Calculated properties

Crystal & Theory & Density of states N(E) averaged over approximately E_F ± 0.2 eV [states/eV per atom] & Mean magnitude of the group velocity on the Fermi surface [10⁵ m/s] \\
\hline
full-Heusler Ga₂LiRh & LDA (VWN) & 0.390 & 8.111 \\